formula, symmetry, case, functional, remark, result
wurtzite ZnO, -, "(0001) film at +3% biaxial strain, uniform polarization reversal through the layered hexagonal structure", r2SCAN+rVV10, not checked against measurements, polarization reversal barrier 108.8 meV per formula unit
gas-phase reaction Zr(NMe2)2(OiPr)2 → Zr(NMe2)2(OiPr) + OiPr, -, -, a collision-limit estimate on r2SCAN-D4//PBE0-D3(BJ), not checked against measurements, "upper-bound log10 k(p→∞) at 200 °C, with k in s⁻¹ -31.2; upper-bound log10 k(p→∞) at 300 °C, with k in s⁻¹ -22.3; upper-bound log10 k(p→∞) at 400 °C, with k in s⁻¹ -16.0"
reaction step from Zn(C2H5)* and RuF5* to Zn(C2H5)F* and RuF4* on the Ru(0001) facet, -, -, rev-vdW-DF2, this method puts whole depositions too far uphill, reaction energy with each species adsorbed separately -0.30 eV
the reaction CCHCCHCO* → CHCCHC* + CO* on Rh(111), -, -, harmonic transition-state theory on RPBE//rev-vdW-DF2, -, "log10 of the forward rate coefficient in s⁻¹ at 200 °C 8.2; log10 of the forward rate coefficient in s⁻¹ at 300 °C 9.2; log10 of the forward rate coefficient in s⁻¹ at 400 °C 10.0; log10(k_rev/s⁻¹) at 300 °C, per site at unit coverages 1.3"
baddeleyite-type HfO2, -, "nitrogen incorporated on the oxygen sublattice adjacent to aluminum incorporated on the hafnium sublattice (N_O–Al_Hf), charge +2, at a 3-fold site of O, C1 symmetry, local vibrational mode: the only one", HSE06 at r2SCAN's lattice, "its lab check passed, but had no case like this", harmonic vibrational frequency 1043 cm-1
amorphous Ga-Zn oxide (Ga:Zn = 2:1), -, "O atom (bonded to 2 Ga and 1 Zn; 3.02 Å from the defect) at an O vacancy holding one H (charge +1; as H on metal; the missing O was bonded to 3 Ga; nearest metals Ga at 1.9 Å, Ga at 2.4 Å, Ga at 2.6 Å, Ga at 3.0 Å and Zn at 3.3 Å)", DFT (r2SCAN), such values missed their lab check; a learned potential made the glass; includes a lasting rearrangement of the glass, NQCC C_Q for ¹⁷O -5.27 MHz; EFG asymmetry parameter η 0.45
amorphous In-Ga oxide (In:Ga = 2:1), -, "Ga atom (bonded to 5 O; 3.88 Å from the defect) at interstitial H (charge -1; as a hydroxyl; nearest metals Ga at 2.3 Å, In at 2.6 Å, Ga at 2.7 Å, In at 3.0 Å and Ga at 3.5 Å)", DFT (r2SCAN), "not checked against measurements; a learned potential made the glass; it may ionize in a larger cell; metals trap two of the electrons, and in HSE06 such forms are almost never as stable as charge +1; includes a lasting rearrangement of the glass; without the cell's charged background, about 0.2 eV higher per unit of positive charge; with the core hole its sign may differ", "Ga 1s binding energy shift without final-state effects, relative to the Ga average in the defect-free film 0.15 eV; initial-state Ga 1s core-level binding energy shift relative to the same atom in the defect-free structure -0.04 eV"
"Si(100)-(2×1), with one H on each dimer atom", -, "bis(cyclopentadienyl)dihydridomolybdenum adsorbed, 1.18 nm² cell, gas at 10 Pa", transition-state theory on HSE06-D3(BJ)//r2SCAN+rVV10, not checked against measurements, "log10 θeq of the intact molecule at 250 °C, neglecting reactions -7.7"
the gas-phase dissociative ionization e⁻ + HfCl3(NCO) → HfCl2(NCO) + Cl⁺ + 2 e⁻, -, -, B2GP-PLYP-D3(BJ)//ωB97X-D3(BJ), not checked against measurements, thermochemical threshold Eth(0 K) 18.19 eV
gas-phase reaction tmeda → 2 CH3N(CH2)CH3, -, tmeda: tetramethylethylenediamine, ωB97M(2)//PBE0-D3(BJ), not checked against measurements, ΔrH(298 K) 301.7 kJ/mol
low-density amorphous structure of InGaZnO4 at 5.24 grams per cubic centimetre, -, "13 O atoms (those within 4 Å of the defect) at an O vacancy (charge +2; the missing O was bonded to 2 In and 1 Zn; nearest metals In at 2.0 Å, In at 2.1 Å, Zn at 2.3 Å, Ga at 3.1 Å and Zn at 3.2 Å)", DFT (r2SCAN), "not checked against measurements; a learned potential made the glass; includes a lasting rearrangement of the glass; without the cell's charged background, about 0.2 eV higher per unit of positive charge", initial-state contribution to the mean oxygen 1s binding-energy shift from the same atoms in the absence of the defect 0.40 eV
[Zn(C8H4O4)(H2O)5] in aqueous solution, -, "octahedral, singlet, ligand bound by 1 carboxyl O; ligand, in any protonation state: phthalate", ωB97M-V/SMD//B3LYP-D4 with 12 explicit outer waters, -, total charge on the outer waters from IAO population analysis 0.03 e
Bi3Ba4, "I-43d, no. 220", r2SCAN structure, LAK, "without dispersion, so weakly bound layers or chains may lie too far apart", ballistic conductance per unit area across the (001) plane 0.172 ×10¹⁵ S/m²; ballistic conductance per unit area across the (110) plane 0.167 ×10¹⁵ S/m²; ballistic conductance per unit area across the (111) plane 0.167 ×10¹⁵ S/m²
Zn4Pd13La6, "Im-3m, no. 229", r2SCAN structure, r2SCAN with spin–orbit coupling, -, average carrier speed at the Fermi level 3.80 ×10⁵ m/s
one HF molecule on free-standing monolayer h-BN with a ten-atom hole (two fused rings) whose 8 rim atoms each carry one H, -, "the relaxed defect's two sides differ, and one is called the upper, in its physisorption well on the upper side", r2SCAN+rVV10, -, computed Eg at Γ (94-atom periodic sheet) 4.69 eV
gaseous GeCl3(OSiMe3), -, name: trichloro(trimethylsiloxy)germane, ωB97M-V//ωB97X-D3(BJ), not checked against measurements, vertical ionization energy 10.49 eV; adiabatic ionization energy (AIE) 9.46 eV; vertical electron affinity EA_v 0.09 eV; electron affinity E(optimized neutral) − E(optimized anion) 1.67 eV; vertical detachment energy of the anion 3.49 eV
single Mg-for-Ir substitution 0.8 Å under the terminating Si plane of IrSi(011), -, "axes b < a < c, Mg relaxes off the site", r2SCAN+rVV10 on rescaled rev-vdW-DF2 geometries, the same calculation in rev-vdW-DF2 missed its lab check on pure metals, "substitution energy of Mg for Ir relative to bulk Mg and bulk Ir 0.13 eV; E_seg (vs. equivalent site 3.5 Å deep, negative when this site is preferred) -0.49 eV"
gaseous RuI2(CO), -, name: carbonyldiiodoruthenium, ωB97M-V//ωB97X-D3(BJ), "not checked against measurements; probably a little low, as the bonds to iodine come out too short", vertical electron affinity EA_v 3.21 eV; vertical detachment energy of the anion 3.42 eV
reaction NH* + O* → OH* + N* on Si-terminated Mo3Si(110), -, -, rev-vdW-DF2, this method missed its lab check, "ETS − EIS, with the reactants adsorbed separately as the initial state 0.72 eV"
gaseous MoCl5(SH), -, name: pentachloro(sulfanyl)molybdenum, PBE0-D3(BJ)//ωB97X-D3(BJ), not checked against measurements, vertical ionization energy 10.02 eV; adiabatic ionisation energy to the rearranged cation 7.77 eV; vertical electron affinity EA_v 4.09 eV; electron affinity E(optimized neutral) − E(optimized anion) 4.53 eV; vertical detachment energy of the anion 4.69 eV
SiHCl2* → SiHCl* + Cl* on the Si-terminated CoSi2(111) surface, -, -, harmonic transition-state theory on RPBE//rev-vdW-DF2, -, "log10 of the forward rate coefficient in s⁻¹ at 200 °C 10.1; log10 of the forward rate coefficient in s⁻¹ at 300 °C 10.6; log10 of the forward rate coefficient in s⁻¹ at 400 °C 10.9; log10(k_rev/s⁻¹) at 300 °C, per site at unit coverages 10.6"
"free-standing ZrO2 slab (parent phase: antipolar orthorhombic Pbca, orientation: (201), cation layers: 8)", -, "indexed on a 10.1 × 5.3 × 5.1 Å cell, bare", r2SCAN+rVV10, not checked against measurements, "average Bader charge on the cations of cation plane 1, counting inwards from the surface (mean of the two sides) 2.60 e; average Bader charge on the cations of cation plane 2, counting inwards from the surface (mean of the two sides) 2.66 e; average Bader charge on the cations of cation plane 3, counting inwards from the surface (mean of the two sides) 2.67 e; average Bader charge on the cations of cation plane 4, counting inwards from the surface (mean of the two sides) 2.68 e"
ZnS, P63mc, "extrinsic stacking fault on (0001), repeated every 53 Å", TASK on r2SCAN geometries, not checked against measurements, computed bandgap narrowing 0.032 eV; valence-band offset relative to the perfect crystal (positive when the edge is higher) 0.001 eV; CBM shift relative to the perfect crystal -0.031 eV
the gas-phase dissociative ionization e⁻ + NCl → N + Cl⁺ + 2 e⁻, -, -, CCSD(T)//ωB97X-D3(BJ), not checked against measurements, thermochemical threshold Eth(0 K) 15.52 eV